LaAu5 (space group P6/mmm) was studied in r²SCAN, where its resistivity times mean free path, ρλ (along c) equals 8.738 10⁻¹⁶ Ω m².
Within r2SCAN+D3(BJ)-ATM, Sr2ScIn3O8 (space group Cm) (remark: doubtful) is found to have a hole mass (harmonic mean over directions) of 3.107 m_e.
Cu2ZnTiS2Se2 (space group Fmm2) was studied in r²SCAN, where its energy of formation equals -0.82 eV per atom.
Rb2K2BeAsP (space group R3m) (uniaxially strained by -3% along [11-20]) was studied in PBEsol (remark: doubtful), where its static permittivity equals 8.4.
EuRhSi (space group P4/nmm) was studied in PBEsol, where its density of states within about 0.2 eV of the Fermi level equals 1.199 states/eV per atom, its spin polarisation near the Fermi level equals 54.92 %, its shear modulus (Hill average) equals 49.12 GPa, its Young's modulus (Hill average) equals 121.0 GPa, its elastic constant C11 equals 169.9 GPa and its elastic constant C12 equals 68.37 GPa.
Within HSE06, BaPbSe2 (space group P6_3/mmc) is found to have a density of 6.374 g/cm³, a mean distance to the nearest neighbour of 3.166 Å, a lattice constant a of 4.466 Å, a lattice constant c of 15.15 Å and a mean distance from the Pb site to its 6 nearest neighbours of 3.130 Å.
Within HISS, MgZnHg4Se4Te2 (space group Cm) (under 8 GPa pressure) is found to have a computed band gap of 1.47 eV.
Hg4SeTe3 (space group Pm) was studied in LDA (remark: doubtful: it includes the strain energy of another functional's geometry), where its energy of formation equals -0.14 eV per atom.